Computed values

Within DFT (r2SCAN), a Pd-for-Cu substitution (site 1 of 2) in enargite-type copper(I) tetrathiophosphate (sublattice concentration 1/12) is found to have a total magnetic moment per cell of 1 μB and a max. atomic spin moment m_s of 0.399 μB. Within DFT (r2SCAN), a Cr-for-vanadium substitution in wakefieldite (yttrium vanadate) (sublattice concentration 1/8) is found to have a total magnetic moment per cell of 1 μB and a max. atomic spin moment m_s of 0.835 μB. Within TASK, a neutral Cs monovacancy in CsAgO (I4/mmm) (cell size N_atoms = 36) is found to have a total magnetic moment per cell of 1 μB and a max. atomic spin moment m_s of 0.106 μB. A neutral Tl monovacancy in BaTl2Cr2O8 (R-3m) (cell size N_atoms = 26) was studied in r2SCAN+rVV10 (remark: doubtful: the moment doesn't fit the electron count, so bands are partly filled on this k-mesh), where its total magnetic moment per cell equals 0.875 μB and its max. atomic spin moment m_s equals 0.253 μB. A Sn-for-Sb substitution in BaCuSb (P6_3/mmc) (sublattice concentration 1/8) was studied in r2SCAN+rVV10 (remark: doubtful), where its total magnetic moment per cell equals 0.333 μB and its max. atomic spin moment m_s equals 0.036 μB. A neutral Li monovacancy in Li2RhO2F (P-3m1) (cell size N_atoms = 54) was studied in DFT (r2SCAN), where its total magnetic moment per cell equals 1 μB and its max. atomic spin moment m_s equals 0.102 μB. Within MS2, Zn substituting for Ge in GeCu2O4 (C2/c) (1 in 4) is found to have a total magnetic moment per cell of 0.001 μB and a max. atomic spin moment m_s of 0.558 μB. A Cu-for-Zn substitution (site 3 of 4) in ordered ZnS0.75Se0.25 (R3m) (sublattice concentration 1/16) was studied in DFT (r2SCAN) (remark: doubtful: the moment doesn't fit the electron count, so bands are partly filled on this k-mesh), where its total magnetic moment per cell equals 0.620 μB and its max. atomic spin moment m_s equals 0.309 μB. Fe substituting for Mn in MnBi2S4 (I41/amd) (1 in 4) was studied in DFT (r2SCAN), where its total magnetic moment per cell equals 1 μB and its max. atomic spin moment m_s equals 4.341 μB. Within r2SCAN+D3(BJ), an Ag-for-Ga substitution in zinc-blende gallium(III) phosphide (sublattice concentration 1/27) (remark: doubtful: the moment doesn't fit the electron count, so bands are partly filled on this k-mesh) is found to have a total magnetic moment per cell of 1.25 μB and a max. atomic spin moment m_s of 0.140 μB. A neutral H interstitial in MgMnBi2S4Cl2 (C2/m) (cell size N_atoms = 30) was studied in DFT-PBEsol (remark: not the ground state), where its total magnetic moment per cell equals 14 μB and its max. atomic spin moment m_s equals 4.181 μB. A neutral Mg-on-V antisite in Mg2VO3 (C2/m) (48-atom cell) was studied in DFT (r2SCAN) (remark: doubtful: the run may have ended in a false, metastable or unconverged electronic or spin state), where its total magnetic moment per cell equals 1 μB. Within DFT (r2SCAN), a neutral Nb interstitial in Ba2BiNbO6 (R3) (30-atom cell) (remark: doubtful) is found to have a total magnetic moment per cell of 1 μB. An Ag-for-Cd substitution in Na2YbCdSb2 (Pmc2_1) (sublattice concentration 1/4) was studied in hybrid DFT (HSE06) (remark: doubtful; 4f moments left out), where its total magnetic moment per cell equals 0.000 μB and its max. atomic spin moment m_s equals 0.000 μB. Within DFT (r2SCAN), a neutral Mn interstitial in HgMnO3 (R-3) (cell size N_atoms = 30) (remark: doubtful: the moment doesn't fit the electron count, so bands are partly filled on this k-mesh) is found to have a total magnetic moment per cell of 3.251 μB and a max. atomic spin moment m_s of 4.169 μB. Within AK13, a neutral In monovacancy (site 1 of 2) in Y3Sc2In3N8 (C2/m) (cell size N_atoms = 32) is found to have a total magnetic moment per cell of 2.994 μB and a max. atomic spin moment m_s of 0.382 μB. Within PBEsol+D3(BJ), a neutral Zn monovacancy (site 1 of 4) in ordered ZnS0.5Se0.5 (Pmc2_1) (cell size N_atoms = 32) (remark: doubtful: the moment doesn't fit the electron count, so bands are partly filled on this k-mesh) is found to have a total magnetic moment per cell of 1.048 μB and a max. atomic spin moment m_s of 0.256 μB. A Fe-for-Zn substitution (site 2 of 2) in HZn2BO4 (P2_1) (sublattice concentration 1/8) was studied in DFT (LDA), where its total magnetic moment per cell equals 4.027 μB and its max. atomic spin moment m_s equals 3.381 μB. Within optPBE-vdW, a Li-for-Si substitution in silicon dioxide (I-42d) (Li doping level: 12.5%) is found to have a total magnetic moment per cell of 3 μB and a max. atomic spin moment m_s of 0.508 μB. A Mn-for-vanadium substitution in scheelite scandium orthovanadate (sublattice concentration 1/4) was studied in DFT-PBEsol, where its total magnetic moment per cell equals 2 μB and its max. atomic spin moment m_s equals 1.452 μB. A Re-for-vanadium substitution (5-fold site) in vanadia (P-1) (sublattice concentration 1/8) was studied in GAM, where its total magnetic moment per cell equals 2 μB and its max. atomic spin moment m_s equals 0.640 μB. Within DFT-PBEsol, a neutral I monovacancy (site 1 of 2) in Na2TlBiI6 (R3) (cell size N_atoms = 30) is found to have a total magnetic moment per cell of 1 μB and a max. atomic spin moment m_s of 0.415 μB. Within rSCAN, a neutral N interstitial in AlB3N4 (P-43m) (cell size N_atoms = 32) is found to have a total magnetic moment per cell of 1 μB and a max. atomic spin moment m_s of 0.360 μB. Within DFT (r2SCAN), a neutral Sc monovacancy in a sheet of ScBiTe3 (cell size N_atoms = 35) is found to have a total magnetic moment per cell of 3 μB and a max. atomic spin moment m_s of 0.481 μB. An Ag-for-Si substitution in beta-lutetium disilicate (sublattice concentration 1/6) was studied in DFT (r2SCAN), where its total magnetic moment per cell equals 1 μB and its max. atomic spin moment m_s equals 0.514 μB. A neutral Mg interstitial in Mg3MoO6 (R-3) (40-atom cell) was studied in vdW-DF (remark: doubtful: a missing or small moment may come from starting with too little spin, or none), where its total magnetic moment per cell equals 0.000 μB and its max. atomic spin moment m_s equals 0.000 μB. A Te-for-Ga substitution in zinc-blende gallium(III) nitride (F-43m) (sublattice concentration 1/16) was studied in hybrid DFT (HSE06) (remark: doubtful), where its total magnetic moment per cell equals 0.000 μB and its max. atomic spin moment m_s equals 0.000 μB. Within DFT (LDA), a Cd-for-In substitution in InAl4P2As3 (I-4m2) (sublattice concentration 1/5) (remark: doubtful) is found to have a total magnetic moment per cell of 0.000 μB and a max. atomic spin moment m_s of 0.000 μB. Cd substituting for In in ScInS2 (R-3m) (1 in 7) was studied in DFT (r2SCAN) (remark: doubtful), where its total magnetic moment per cell equals 0.480 μB and its max. atomic spin moment m_s equals 0.134 μB. Within DFT (r2SCAN), Sb substituting for Sn in CdZnSnSe4 (I-4) (1 in 5) is found to have a total magnetic moment per cell of 1 μB and a max. atomic spin moment m_s of 0.142 μB. A Si-for-Al substitution (site 2 of 5) in Ga3Al5N7P (P3m1) (sublattice concentration 1/15) was studied in DFT (r2SCAN) (remark: doubtful), where its total magnetic moment per cell equals 0.914 μB. A neutral Ba monovacancy (11-fold site) in barium orthothiosilicate (P2_1/m) (cell size N_atoms = 28) was studied in DFT-PBEsol (remark: doubtful: the moment doesn't fit the electron count, so bands are partly filled on this k-mesh), where its total magnetic moment per cell equals 0.858 μB and its max. atomic spin moment m_s equals 0.121 μB.